| Compound | Symmetry | System | Functional | Calculated lowest direct bandgap [eV] |
|---|---|---|---|---|
| Mg2SSe | P4/mmm | -1.5% uniaxial strain along [110] | DFT-PBEsol | 2.233 |
| lead zirconium tin oxide (Pb2ZrSnO6) | #160 | - | SCAN | 3.348 |
| NaYGe2O6 | #123 | under an applied pressure of 4 GPa | HSE06@PBE | 3.989 |
| indium monosulfide | - | free-standing 2D crystal | r2SCAN+rVV10 | 2.772 |